Compound & Symmetry & Case & Functional & Remark & Result \\
\hline
ZrC & Fm-3m & Ag impurity, rich limits set by the pure elements or spontaneous vacancies, ignoring other compounds & RPBE on r2SCAN geometries & the same calculation in r2SCAN missed its lab check & activation energy for C-vacancy-mediated diffusion at equilibrium under Zr-rich conditions, referenced to the most stable site 3.00 eV; equilibrium activation energy for diffusion by the C vacancy mechanism, relative to its most stable site (C-rich limit) 3.88 eV \\
crystalline germanium (Fd-3m) doped to 1.4×10²¹ cm⁻³ with substitutional beryllium (3.12 atomic percent) & - & periodic array of neutral dopants, at the undoped r2SCAN lattice, no spin-orbit coupling, conduction band edge taken at L & TASK on r2SCAN geometries & not checked against measurements & conduction band edge shift ΔE$_{c}$ on doping (lowest split level) 0.124 eV; CB-edge spectral weight in the lowest split level 74 %; dopant-induced shift of the second-lowest CBM sublevel 0.507 eV; spectral weight of the second-lowest sublevel of the split CBM 20 % \\
the reactant complex of the gas-phase abstraction ScCp2Cl + CH3 → ScCp2 + CH3Cl & - & doublet & PBE0-D3(BJ)//ωB97X-D3(BJ) & not checked against measurements & enthalpy relative to the separated reactants at 298 K -19.5 kJ/mol \\
clean (110) surface of molybdenum & - & surface Mo atom (bonded to 10 Mo, and to C of the adsorbate; 0.1 Å above the adsorbate-free surface's top heavy atom; one of 2 alike) beside intact adsorbed CH2, coverage 0.89 per nm² & RPBE ΔSCF on r2SCAN+rVV10 geometries & - & Mo 3d5/2 BE (vs. E$_{F}$, one-point calibration to experiment) 227.76 eV; XPS chemical shift of Mo 3d5/2 from the substrate component -0.14 eV \\
hydroxylated monoclinic HfO2(001), with 7.6 bridging OH per nm², then modified (OH replaced by Cl: 0.9 per nm²) & - & recoil ejection of Cl from the surface, kick along the outward normal to the Cl atom, which has 2 Cl-Hf bonds to the surface and is outermost, 1.06 nm² cell at 0 K, one trajectory after a recoil of 6.525 eV & r2SCAN molecular dynamics & - & potential energy gain after 8.8 fs 0.56 eV; potential energy gain after 17.8 fs 1.40 eV; potential energy gain after 28.3 fs 2.16 eV; potential energy gain after 38.8 fs 2.67 eV; potential energy gain after 50.8 fs 3.05 eV; potential energy gain after 62.8 fs 3.35 eV \\
amorphous In-Ga-Zn oxide (In:Ga:Zn = 3:2:1) & - & O atom (bonded to 2 Ga and 1 Zn; 2.52 Å from the defect) at an O vacancy (charge +2; the missing O was bonded to 1 Ga and 3 Zn; nearest metals Zn at 2.4 Å, Zn at 2.5 Å, Zn at 2.6 Å, Ga at 2.7 Å and In at 3.1 Å) & LAK on r2SCAN geometries & such values missed their lab check; a learned potential made the glass & ¹⁷O quadrupolar coupling constant C_Q 4.87 MHz \\
Cu & Fm-3m & pair of substitutional germanium (replacing copper) and interstitial oxygen atoms, 108-site supercell, 3.23 Å apart, sharing 3 host neighbours, O beside 6 Cu & PBEsol on rescaled r2SCAN geometries & not checked against measurements; may not be converged with the k-mesh & binding energy (positive for attraction) -0.011 eV \\
NH$_{2}$/NH-terminated β-Si$_{3}$N$_{4}$(0001) (6.0 NH$_{2}$ nm⁻², 6.0 NH nm⁻²) & - & band of the scissor of NH2 bonded to Ru and Si (one mode per cell) at the reacting site after the step Ru(chd)(CO)3 → Ru(chd)(CO)2* + CO (chd = 1,3-cyclohexadiene), 1.5 nm² cell & rev-vdW-DF2 & not checked against measurements; the product may have lower forms & infrared intensity I$_{⊥}$ (per cell, field perpendicular to the surface plane) 2.3 km/mol \\
clean NiAl(110) slab & - & C atom (in a molecule with no bond to the surface; bonded to 3 H and C) of intact adsorbed Pt(MeCp)Me3, coverage 1.08 per nm² & RPBE ΔSCF on r2SCAN+rVV10 geometries & its lab check passed, but had no case like this & C 1s BE (vs. E$_{F}$, one-point calibration to experiment) 284.90 eV \\
F-for-O substitution in amorphous In-Ga oxide with 1 In to every 5 Ga & - & at an O site originally bonded to Ga at 1.85 Å, Ga at 1.90 Å, Ga at 1.91 Å & DFT-r2SCAN & a learned potential made the glass; not checked against measurements; one site in one model & Fermi level, counted upwards from the conduction band minimum, at which the ion takes two electrons and parts into a neutral O vacancy and a distant ion (charge +1) 0.48 eV \\
HfZrO$_{4}$ & Pc & Y$_\text{Zr}$-Y$_\text{Hf}$ associate, an ordered alloy, in its lowest form at each charge & DD-r2SCAN & not checked against measurements & relaxation volume in charge state 0 17.7 Å3; dE_f/dε for biaxial strain in the (001) plane, tension positive, q = 0 -275 meV/%; strain coefficient of the formation energy for uniaxial stress along [100], tension positive, charge state q = 0 -15 meV/% \\
hydroxylated (101) face of α-cristobalite SiO$_{2}$ with 4.9 OH nm⁻² present as single silanols & - & band of the C-H stretch of CH3 bonded to N (the lower in wavenumber of 2 such; one mode per cell) at the reacting site after the step La-O-H* + Hf(NMe2)4 → La-O-Hf(NMe2)3* + HNMe2 (earlier: LaCp3 binds at O-H and loses Cp as CpH, then H2O replaces the grafted group's Cp with OH, releasing CpH (twice)), 1.6 nm² cell & r2SCAN+rVV10 & other bonds also changed, which the equation doesn't show; the product may have lower forms & mean bond distance of the stretching bonds 1.108 Å; Cartesian interatomic force constant along the bond 25.8 eV/Å² \\
rutile TiO2 with 1 Ga for Ti and 1 Cl for O in 16 formula units & - & lowest arrangement found, stress-free, space group Cm, the ideal rutile cell's axes a ≤ b & DFT-PBEsol & not checked against measurements; the rutile cell can't hold a distortion that may lower it & unit-cell dimension a 4.645 Å; lattice parameter b 4.645 Å; c-axis length 2.952 Å; volume per formula unit 31.83 Å3; largest absolute difference between a cell angle and 90° 2.0 ° \\
non-crystalline Ga-Zn oxide of metal composition Ga:Zn = 1:5 & - & O atom (bonded to 4 Zn; to 5 Zn without the defect; 3.05 Å from the defect) at interstitial H (charge -1; as a hydroxyl; nearest metals Zn at 2.4 Å, Zn at 2.6 Å, Zn at 2.7 Å, Zn at 2.7 Å and Zn at 2.7 Å) & DFT-r2SCAN & not checked against measurements; a learned potential made the glass; metals trap two of the electrons, and in HSE06 such forms are almost never as stable as charge +1; includes a lasting rearrangement of the glass; without the cell's charged background, about 0.2 eV higher per unit of positive charge; with the core hole its sign may differ & O 1s BE shift (initial state only) vs. mean O BE of the defect-free film -0.62 eV; O 1s BE shift (initial state only, same atom, defective minus pristine) -0.44 eV \\
an α-In2Se3-type monolayer of In2SeTe2 (Se-In-Te-In-Te from the bottom) & - & the polar form is the one with its fourfold metal below, in the reversed form with its fourfold metal above, on the polar form's lattice & HSE06 on r2SCAN+rVV10 geometries & not checked against measurements & E$_{v}$ relative to the top-surface vacuum level (maximum at k = 0.09 × ΓM from Γ) -4.946 eV; conduction band minimum at Γ relative to the top vacuum level -3.655 eV \\
wurtzite GaN & P63mc & Li on Ga's site next to interstitial Be, charge +1, spin 1/2, about Cs symmetry, nucleus: Li with 4 N at 1.91 to 1.98 Å, 1 Be at 1.93 Å and 3 Ga at 2.28 to 2.40 Å, part of the defect, 1.93 Å from the atom with the most spin & DD-PBE0 on HSE06 geometries & - & ⁷Li isotropic hyperfine coupling constant 15.7 MHz; dipolar HFCC A$_{dip}$ of ⁷Li (A∥ = A$_{iso}$ + 2A_dip) 4.30 MHz; ⁷Li quadrupolar coupling constant C$_{Q}$ -0.10 MHz; net unpaired spin inside the atomic Voronoi polyhedron 0.033 electrons \\